{"formula": "a-In–Ga–Zn–O with cation ratio In:Ga:Zn = 3:1:1", "case": "O atom (of a hydroxyl; neighbours Ga at 1.96 Å (which has 6 O), In at 2.14 Å (5 O); H at 0.981 Å; 0.98 Å from the defect) at an O vacancy holding two H (charge +2; as one H on metal and a hydroxyl; the missing O was bonded to 2 In and 1 Ga; nearest metals Ga at 1.7 Å, In at 2.3 Å, In at 2.9 Å, In at 3.3 Å and Zn at 3.4 Å)", "xc": "HSE06 ΔSCF on r²SCAN geometries", "remark": "a learned potential made the glass; includes a lasting rearrangement of the glass; without the cell's charged background, about 0.2 eV higher per unit of positive charge", "O 1s core-level shift (CLS) from the mean O binding energy in the pristine film [eV]": 1.63}
{"formula": "SiO2/Si3N4 stack", "case": "added O atom (bonded to 2 Si at 1.61 to 1.63 Å with an angle of 123°; 0.5 Å into the amorphous Si3N4 from the interface) at interstitial O (charge 0; 0.5 Å into the amorphous Si3N4 from the interface) in a stack", "xc": "PBEsol ΔSCF on HSE06 geometries", "remark": "atoms' shifts narrowly missed their lab check; one small model of the interface; includes this model's interface dipole", "O 1s chemical shift from the average binding energy in the bulk-like region of the amorphous SiO2 in the absence of the defect [eV]": -0.74, "initial-state (IS) core-level shift ΔEIS of O 1s, with the mean binding energy inside the defect-free amorphous SiO2 taken as zero [eV]": -0.27, "total minus initial-state O 1s BE shift, both measured from the mean line inside the amorphous SiO2 with the defect absent [eV]": -0.47}
{"formula": "TiO2(001) (anatase, hydroxylated, terminal OH at 4.7 nm⁻²)", "case": "O atom (in C11H19O2Ti; bonded to C and Ti) of the adsorbed product of the step O-Ti(C5Me5)(OMe)2* + H2O → O-Ti(C5Me5)(OH)(OMe)* + MeOH (earlier: Ti(C5Me5)(OMe)3 binds at O-H and loses OMe as MeOH), adsorption density 0.78 nm⁻²", "xc": "PBEsol ΔSCF on r²SCAN+rVV10 geometries", "remark": "not checked against measurements; the real surface's full reconstruction is left out; the product may have lower forms", "core-level O 1s binding-energy shift (relative to O bonded to C and Ti in gaseous Ti(C5Me5)(OMe)3) [eV]": 0.65}
{"formula": "a-In–Ga–Zn–O with cation ratio In:Ga:Zn = 1:3:2", "case": "O atom (of those within 4 Å) whose 1s level changes most at an O vacancy (charge +2)", "xc": "HSE06 ΔSCF on r²SCAN geometries", "remark": "not checked against measurements; a learned potential made the glass; without the cell's charged background, about 0.2 eV higher per unit of positive charge; some sites include a lasting rearrangement of the glass", "O 1s XPS binding-energy shift from the element's average in the defect-free film (mean over the 6 sites with a bonding environment of 1 In, 2 Ga and 1 Zn) [eV]": 0.67, "O 1s XPS binding-energy shift from the element's average in the defect-free film (mean over the 3 sites with a bonding environment of 1 In, 1 Ga and 1 Zn) [eV]": -0.06, "O 1s XPS binding-energy shift from the element's average in the defect-free film (mean over the 3 sites with a bonding environment of 1 In, 1 Ga and 2 Zn) [eV]": 0.63}
{"formula": "1L WSe2 covered by amorphous HfO2", "case": "O atom (bonded to 1 H at 0.96 Å and 2 Hf at 2.13 Å; bonded to the added H; 1.6 Å into the amorphous HfO2 from the interface) at an O vacancy with added H (charge +3; 0.9 Å into the amorphous HfO2 from the interface) in a stack", "xc": "HSE06 ΔSCF on HSE06+D3(BJ) geometries", "remark": "atoms' shifts narrowly missed their lab check; one small model of the interface; includes a wider rearrangement of the stack; an unsure alignment; atoms move off their sites; the passivant doesn't stay bonded at the defect", "ΔEB(O 1s) relative to the same atom in the defect-free system [eV]": 2.91}
{"formula": "SiO2 on Si0.75Ge0.25(001) strained to Si", "case": "O atom (bonded to 2 Si at 1.65 to 1.66 Å with an angle of 147°; 2.5 Å from the defect's centre; 1.2 Å into the amorphous SiO2 from the interface) at a Si dangling bond (backed by two Si and one Ge, a model of the Pb1 centre) with added OH (charge 0; 0.2 Å into the amorphous SiO2 from the interface) in a stack", "xc": "PBEsol ΔSCF on HSE06 geometries", "remark": "atoms' shifts narrowly missed their lab check; one small model of the interface; the alloy is an ordered stand-in", "O 1s chemical shift from the average binding energy in the bulk-like region of the amorphous SiO2 in the absence of the defect [eV]": -0.25, "initial-state (IS) core-level shift ΔEIS of O 1s, with the mean binding energy inside the defect-free amorphous SiO2 taken as zero [eV]": 0.60, "total minus initial-state O 1s BE shift, both measured from the mean line inside the amorphous SiO2 with the defect absent [eV]": -0.85}
{"formula": "amorphous InGaZnO4 of low density (4.75 g/cm³)", "case": "O atom (of a hydroxyl; neighbours Zn at 1.98 Å (which has 4 O), Zn at 2.10 Å (3 O), In at 2.44 Å (5 O); H at 0.976 Å; 0.98 Å from the defect) at two interstitial H from a split H2 (charge 0; as one H on metal and a hydroxyl; the metals nearest to either H are In at 1.7 Å, Zn at 2.4 Å, Zn at 2.4 Å, In at 2.8 Å and Zn at 3.4 Å)", "xc": "LAK ΔSCF on r²SCAN geometries", "remark": "a learned potential made the glass; the structure isn't a minimum in HSE06", "O 1s core-level shift (CLS) from the mean O binding energy in the pristine film [eV]": 1.84}
{"formula": "Si2N2O/Si(001)", "case": "O atom (bonded to 3 Si at 1.77 to 1.87 Å; 0.7 Å from the defect's centre; 3.2 Å into the amorphous Si2N2O from the interface) at an N vacancy (charge +1; 2.7 Å into the amorphous Si2N2O from the interface) in a stack", "xc": "HSE06 ΔSCF", "remark": "atoms' shifts narrowly missed their lab check; one small model of the interface; atoms move off their sites", "ΔEB(O 1s) relative to the same atom in the defect-free system [eV]": 2.08}
{"formula": "a-In–Ga–Zn–O with cation ratio In:Ga:Zn = 4:1:1", "case": "O atom (neighbours Ga at 1.85 Å (which has 5 O), In at 2.17 Å (6 O), In at 2.23 Å (7 O), Zn at 2.46 Å (5 O); 2.44 Å from the defect) at interstitial H (charge -1; as H on metal; nearest metals Zn at 1.6 Å, In at 1.9 Å, Ga at 2.8 Å, In at 2.9 Å and Ga at 3.0 Å)", "xc": "LAK ΔSCF on r²SCAN geometries", "remark": "not checked against measurements; a learned potential made the glass; usually not the lowest form at this charge; includes a lasting rearrangement of the glass; without the cell's charged background, about 0.2 eV higher per unit of positive charge", "O 1s core-level shift (CLS) from the mean O binding energy in the pristine film [eV]": -0.93}
{"formula": "hafnium silicate", "sg": "I41/amd", "case": "(Al_Si + H_i) complex, charge 0, atom: O with 1 Al at 1.71 Å and 2 Hf at 2.03 to 2.19 Å, 1.7 Å from the defect", "xc": "PBEsol ΔSCF on r²SCAN geometries", "remark": "such values missed their lab check", "O 1s core-electron binding energy shift (ΔCEBE) relative to the pristine lattice [eV]": -0.80}
{"formula": "1L WS2 covered by amorphous HfO2", "case": "O atom (bonded to 4 Hf at 2.02 to 2.71 Å; 2.3 Å from the defect's centre; 4.8 Å into the amorphous HfO2 from the interface) at an O vacancy (charge 0; 5.2 Å into the amorphous HfO2 from the interface) in a stack", "xc": "HSE06 ΔSCF on HSE06+D3(BJ) geometries", "remark": "atoms' shifts narrowly missed their lab check; one small model of the interface", "ΔEB(O 1s) relative to the same atom in the defect-free system [eV]": 0.04}
{"formula": "amorphous In-Ga-Zn oxide (In:Ga:Zn = 1:4:1)", "case": "O atom (neighbours Ga at 1.85 Å (which has 4 O), In at 2.06 Å (4 O), Zn at 2.06 Å (4 O); 3.37 Å from the defect) at an O vacancy (charge +2; the missing O was bonded to 1 In, 1 Ga and 1 Zn; nearest metals Ga at 2.0 Å, Zn at 2.3 Å, In at 2.8 Å, Ga at 3.1 Å and Zn at 3.1 Å)", "xc": "r²SCAN ΔSCF", "remark": "not checked against measurements; a learned potential made the glass; includes a lasting rearrangement of the glass; without the cell's charged background, about 0.2 eV higher per unit of positive charge", "O 1s core-level shift (CLS) from the mean O binding energy in the pristine film [eV]": 0.24}
{"formula": "amorphous oxide of In and Ga in the atomic ratio 3:1", "case": "O atom (of a hydroxyl; neighbours Ga at 2.24 Å (which has 6 O), In at 2.26 Å (5 O), In at 2.28 Å (6 O); H at 0.969 Å; 0.97 Å from the defect) at interstitial H (charge -1; as a hydroxyl; nearest metals Ga at 2.4 Å, In at 2.6 Å, In at 2.7 Å, In at 2.8 Å and In at 2.9 Å)", "xc": "HSE06 ΔSCF on r²SCAN geometries", "remark": "a learned potential made the glass; metals trap two of the electrons, and in HSE06 such forms are almost never as stable as charge +1; includes a lasting rearrangement of the glass; without the cell's charged background, about 0.2 eV higher per unit of positive charge", "O 1s core-level shift (CLS) from the mean O binding energy in the pristine film [eV]": 1.44}
{"formula": "all-amorphous SiO2-on-InGaZnO4 stack", "case": "O atom (bonded to 1 Ga at 1.89 Å, 1 Zn at 2.07 Å and 1 In at 2.07 Å; 2.8 Å from the defect's centre; 2.5 Å into the amorphous InGaZnO4 from the interface) at an O vacancy with added N (charge -1; at the interface) in a stack", "xc": "r²SCAN ΔSCF on HSE06 geometries", "remark": "atoms' shifts narrowly missed their lab check; one small model of the interface; includes a wider rearrangement of the stack", "ΔEB(O 1s) relative to the same atom in the defect-free system [eV]": -0.45}
{"formula": "a-In–Ga–Zn–O with cation ratio In:Ga:Zn = 2:3:1", "case": "O atom (of a hydroxyl; neighbours Ga at 1.88 Å (which has 4 O), In at 2.15 Å (6 O); H at 0.988 Å; 0.99 Å from the defect) at interstitial H (charge +1; as a hydroxyl; nearest metals Ga at 2.4 Å, In at 2.5 Å, Ga at 2.5 Å, Ga at 2.8 Å and Ga at 3.0 Å)", "xc": "LAK ΔSCF on r²SCAN geometries", "remark": "a learned potential made the glass; includes a lasting rearrangement of the glass; without the cell's charged background, about 0.2 eV higher per unit of positive charge", "O 1s core-level shift (CLS) from the mean O binding energy in the pristine film [eV]": 1.77}
{"formula": "a-In–Ga–Zn–O with cation ratio In:Ga:Zn = 1:1:2", "case": "O atom (neighbours Zn at 1.96 Å (which has 4 O), In at 2.03 Å (4 O), In at 2.07 Å (5 O)), undefected host, quenched structure no. 8", "xc": "HSE06 ΔSCF on r²SCAN geometries", "remark": "not checked against measurements; a learned potential made the glass", "O 1s core-level shift (CLS) from the mean O binding energy in the pristine film [eV]": -0.29}
{"formula": "α-quartz germanium dioxide", "sg": "P3121", "case": "(Y_Ge + H_i) complex, charge 0, atom: O with 1 H at 0.99 Å, 1 Ge at 1.80 Å and 1 Y at 2.30 Å, 1.0 Å from the defect", "xc": "PBEsol ΔSCF on r²SCAN geometries", "remark": "such values missed their lab check", "O 1s core-electron binding energy shift (ΔCEBE) relative to the pristine lattice [eV]": 1.34}
{"formula": "Si(001)/SiO2/HfO2 stack", "case": "O atom (bonded to 2 Si at 1.66 to 1.67 Å with an angle of 166°; 5.5 Å from the defect's centre; 2.8 Å into the amorphous SiO2 from the Si/SiO2 interface at the channel's lower face) at an O vacancy (charge 0; 2.6 Å into the amorphous SiO2 from the SiO2/HfO2 interface nearest the channel's lower face) in a stack", "xc": "PBEsol ΔSCF on HSE06 geometries", "remark": "atoms' shifts narrowly missed their lab check; one small model of the interface", "EB(O 1s) − mean EB(O 1s, interior of defect-free a-SiO2 on the upper channel face) [eV]": 0.42, "initial-state contribution to the O 1s core-level shift, referenced to the mean line in the defect-free amorphous SiO2 on the channel's upper face [eV]": 0.69, "screening contribution to the O 1s CLS vs. the mean line in defect-free amorphous SiO2 on the upper face of the channel [eV]": -0.27}
{"formula": "amorphous oxide of In and Ga in the atomic ratio 1:2", "case": "O atom (neighbours Ga at 1.78 Å (which has 4 O), In at 2.11 Å (5 O), In at 2.15 Å (6 O); 2.78 Å from the defect) at an O vacancy holding one H (charge +1; as H on metal; the missing O was bonded to 3 Ga; nearest metals Ga at 1.6 Å, Ga at 2.8 Å, Ga at 2.9 Å, In at 3.1 Å and Ga at 3.5 Å)", "xc": "r²SCAN ΔSCF", "remark": "not checked against measurements; a learned potential made the glass; without the cell's charged background, about 0.2 eV higher per unit of positive charge", "O 1s core-level shift (CLS) from the mean O binding energy in the pristine film [eV]": -0.63}
{"formula": "wurtzite ZnO(10-10) bearing 11.9 F per nm² after fluorination", "case": "O atom (bonded to H and C; donating an H bond to O) of intact adsorbed acetic acid, adsorption density 0.75 nm⁻²", "xc": "HSE06 ΔSCF on r²SCAN+rVV10 geometries", "remark": "not checked against measurements; the surface is metastable, as it has a lower form", "O 1s CLS vs. gaseous AcOH (O site bonded to H and C) [eV]": -0.66}
{"formula": "SiO2/Si(001) (model 3)", "case": "O atom (bonded to 2 Si at 1.61 to 1.62 Å with an angle of 155°; 4.1 Å from the defect's centre; 0.3 Å into the amorphous SiO2 from the interface) at a Si vacancy with added 3 H (charge 0; spin moment 1 μB; 3.3 Å into the Si from the interface) in a stack", "xc": "HSE06 ΔSCF", "remark": "atoms' shifts narrowly missed their lab check; one small model of the interface; the mean of any spin-split line", "O 1s chemical shift from the average binding energy in the bulk-like region of the amorphous SiO2 in the absence of the defect [eV]": -0.97}
{"formula": "amorphous In-Ga-Zn oxide (In:Ga:Zn = 2:1:2)", "case": "O atom (of a hydroxyl; neighbours Zn at 2.06 Å (which has 4 O), In at 2.17 Å (6 O), In at 2.36 Å (4 O); H at 0.993 Å; 0.99 Å from the defect) at interstitial H (charge -1; as a hydroxyl; nearest metals In at 2.6 Å, Zn at 2.6 Å, Zn at 2.6 Å, In at 2.7 Å and In at 2.8 Å)", "xc": "HSE06 ΔSCF on r²SCAN geometries", "remark": "a learned potential made the glass; it may ionize in a larger cell; metals trap two of the electrons, and in HSE06 such forms are almost never as stable as charge +1; without the cell's charged background, about 0.2 eV higher per unit of positive charge", "O 1s core-level shift (CLS) from the mean O binding energy in the pristine film [eV]": 0.82}
{"formula": "α-cristobalite SiO2 (101) with silanol number αOH = 4.9 nm⁻² (single silanols)", "case": "O atom (in a molecule with no bond to the surface; bonded to C and Si; accepting an H bond from O; one of 2 alike) of intact adsorbed SiMe2(OMe)2, adsorption density 0.61 nm⁻²", "xc": "r²SCAN ΔSCF on r²SCAN+rVV10 geometries", "remark": "not checked against measurements", "core-level O 1s binding-energy shift (relative to O bonded to C and Si in gaseous SiMe2(OMe)2) [eV]": 0.47, "initial-state part of the O 1s shift (relative to O bonded to C and Si in gaseous SiMe2(OMe)2) [eV]": 1.29, "final-state (screening) part of the O 1s shift (relative to O bonded to C and Si in gaseous SiMe2(OMe)2) [eV]": -0.82}
{"formula": "1L MoS2 covered by amorphous HfO2", "case": "O atom (bonded to 1 H at 0.96 Å and 2 Hf at 2.10 to 2.16 Å; bonded to the added H; 1.1 Å into the amorphous HfO2 from the interface) at Cl on S's site with added H (charge 0; spin moment 2 μB; 0.5 Å into the monolayer MoS2 from the interface) in a stack", "xc": "r²SCAN ΔSCF on HSE06+D3(BJ) geometries", "remark": "atoms' shifts narrowly missed their lab check; one small model of the interface; the mean of any spin-split line", "ΔEB(O 1s) relative to the same atom in the defect-free system [eV]": 2.65}